Calculations on Cd4Se3Te (R-3m) with PBEsol yield a density of states within about 0.2 eV of the Fermi level of 0.218 states/eV per atom.
With LDA, we obtain for PbSiCSn (P3m1) (remark: doubtful: the average over energy may be far from the value at the Fermi level itself, and can even change the other way) a density of states within about 0.2 eV of the Fermi level of 0.299 states/eV per atom.
Calculations on high-temperature LaIr2Si2 (uniaxial strain ∥ [001]: -1%) with PBEsol (remark: doubtful) yield a density of states within about 0.2 eV of the Fermi level of 0.584 states/eV per atom.
With PBEsol, we obtain for Cr2SbTe (P-6m2) (-1.2% biaxial strain parallel to (0001)) a density of states within about 0.2 eV of the Fermi level of 0.590 states/eV per atom, a mean Fermi velocity of 4.057 10⁵ m/s, a spin polarisation near the Fermi level of 28.85 %, a largest spin moment on one atom of 2.892 μB, an energy relative to the unstrained cell of 2.662 meV/atom and a mean in-plane stress, positive in tension of -1.808 GPa.
With rSCAN, we obtain for W4Mo3 (Fmm2) (uniaxial strain ∥ [010]: -1%) a density of states within about 0.2 eV of the Fermi level of 0.466 states/eV per atom, an energy relative to the unstrained cell of 2.027 meV/atom and a uniaxial stress, positive in tension of -3.881 GPa.
Calculations on GeSi3C4 (R3m) (pressurized to 5 GPa) with GFN1-xTB (tight binding) yield a density of states within about 0.2 eV of the Fermi level of 0.122 states/eV per atom.
With revPBE, we obtain for Mn3Al (I4/mmm) a density of states within about 0.2 eV of the Fermi level of 0.817 states/eV per atom, a mean Fermi velocity of 2.685 10⁵ m/s, a spin polarisation near the Fermi level of -56.23 % and a largest spin moment on one atom of 3.166 μB.
With PBE, we obtain for CoTa2 (Fm-3m) a density of states within about 0.2 eV of the Fermi level of 1.096 states/eV per atom, a mean Fermi velocity of 3.420 10⁵ m/s, a spin polarisation near the Fermi level of 16.81 % and a largest spin moment on one atom of 0.568 μB.
With PBEsol, we obtain for CdCr2SiO6 (P-3m1) a density of states within about 0.2 eV of the Fermi level of 0.426 states/eV per atom, a spin polarisation near the Fermi level of -16.05 % and a largest spin moment on one atom of 1.890 μB.
With PBEsol, we obtain for CrMoN2 (R-3m) (remark: not the ground state) a density of states within about 0.2 eV of the Fermi level of 0.556 states/eV per atom, a spin polarisation near the Fermi level of 39.96 % and a largest spin moment on one atom of 2.821 μB.
Calculations on Pd4GeSi3 (Pm) (+3.6% biaxial strain in the (001) plane) with LAK yield a density of states within about 0.2 eV of the Fermi level of 0.222 states/eV per atom.
With revTPSS, we obtain for Sn2STe (P4/mmm) (constrained to the Ge2STe lattice) a density of states within about 0.2 eV of the Fermi level of 0.191 states/eV per atom and a mean Fermi velocity of 5.683 10⁵ m/s.
With LDA, we obtain for Li3Ga (Fm-3m) (+1% strain along [111], no Poisson relaxation) a density of states within about 0.2 eV of the Fermi level of 0.410 states/eV per atom and a mean Fermi velocity of 7.884 10⁵ m/s.
Calculations on ZrTi2PdSi4 (Pm) with WC yield a density of states within about 0.2 eV of the Fermi level of 0.612 states/eV per atom.
Calculations on NiAs-type TiAs with optB86b-vdW yield a density of states within about 0.2 eV of the Fermi level of 0.827 states/eV per atom and a mean Fermi velocity of 2.906 10⁵ m/s.
Calculations on IrNi3Si4 (R3) with LDA yield a density of states within about 0.2 eV of the Fermi level of 0.290 states/eV per atom.